Simulation summary

| formula | functional | minimum adsorbate–surface Mo–N distance [angstrom] | shortest Mo(adsorbate)–Mo(surface) bond length [angstrom] | minimum adsorbate–surface F–Mo distance [angstrom] | minimum adsorbate–surface P–Mo distance [angstrom] | maximum Mo-P bond length within the adsorbate [angstrom] | maximum F-P bond length within the adsorbate [angstrom] |
|---|---|---|---|---|---|---|---|
| MoP(PF3)2 adsorbed on Mo/N-terminated β-Mo2N(001) | rev-vdW-DF2 | 2.08 | 2.56 | 2.24 | 2.50 | 2.53 | 1.77 |